GeWSe4 (space group P2/m) by LDA -> DOS near EF (about ±0.2 eV) 0.372 states/eV per atom
HfZr2SiO8 (space group Pm) by PBE (remark: doubtful: it includes the strain energy of another functional's geometry) -> formation energy per atom -3.13 eV atom⁻¹
PbCdBr4, sheet by WC -> ionisation energy 6.69 eV
WS2 (tungsten disulphide), two-dimensional crystal, biaxially strained in plane by +0.75% by Stillinger-Weber (force field) -> strain energy 1.475 meV atom⁻¹, average in-plane stress (tensile positive) 1.115 N/m
LaMn3Si2 (space group P6/mmm) by SevenNet-l3i5 (machine-learned potential) -> formation energy per atom -0.46 eV atom⁻¹
ordered Hg0.5Zn0.5S0.5Te0.5 (space group P3m1) by Stillinger-Weber (force field) -> V/N 26.0 Å3/atom
RhNiAl2 (space group C2/m) by PW91 -> DOS near EF (about ±0.2 eV) 0.601 states/eV per atom, average Fermi velocity 4.193 10⁵ m/s
Fe2CoSi (space group P4/mmm) by PET-OMat-S (machine-learned potential) -> V/N 11.2 Å3/atom
NiAs2O6 (space group P-31m), under biaxial strain of +2% in the (0001) plane, other dimensions fixed by PBE -> net magnetic moment μ 0.22 μB/atom
Hf2Co21C6 (space group Fm-3m) by PBE -> maximum local spin moment 1.580 μB
3C-carborundum (space group F-43m), (111) plane strained biaxially by -3% by GFN1-xTB (tight binding) -> hole conductivity effective mass (directional harmonic mean) 0.750 m_e, strain energy 32.89 meV atom⁻¹, average in-plane stress (σxx + σyy)/2 (tensile > 0) -16.27 GPa [observed: unstrained SiC (3C, F-43m): hole mass = 0.45 m_e]
KLaO2 (space group R-3m) by MS2 -> effective mass of electrons 0.79 m_e
ZrHf3O8 (space group Immm) by r2SCAN -> density ρ 8.343 g/cc, avg. NN distance rNN 2.081 Å, unit-cell parameter a 6.440 Å, b 6.826 Å, lattice parameter c 6.834 Å, mean bond length between the Hf site and its 6 nearest neighbours 2.082 Å
VMoN2 (space group P-6m2) by PET-OMAD-S (machine-learned potential) (remark: without LO-TO splitting) -> highest-frequency Γ mode without LO–TO splitting 622 cm⁻¹
MgAs2O6 (space group P4_2/mnm) by PBEsol -> V/N 9.5 Å3/atom
ordered Ta0.5Nb0.5SbO5 (space group Pm) by r2SCAN -> effective mass of electrons 0.55 m_e